1. amorphous In2O3, O atom (of those within 4 Å) whose 1s level changes most at an O vacancy (charge +2): LAK ΔSCF on r2SCAN geometries (remark: not checked against measurements; a learned potential made the glass; without the cell's charged background, about 0.2 eV higher per unit of positive charge; some sites aren't minima in HSE06; some sites include a lasting rearrangement of the glass) average O 1s binding energy shift of 29 sites with respect to the O average in the defect-free film 0.35 eV, O 1s core-level binding energy shift relative to the O average in the defect-free film (minimum over 29 sites) -0.51 eV, highest O 1s core-level shift among 29 sites, relative to the mean O 1s binding energy of the defect-free film 1.25 eV, avg. ΔBE(O 1s) (17 sites bonded to 3 In, vs. mean O BE of the defect-free film) 0.19 eV, avg. ΔBE(O 1s) (11 sites bonded to 4 In, vs. mean O BE of the defect-free film) 0.58 eV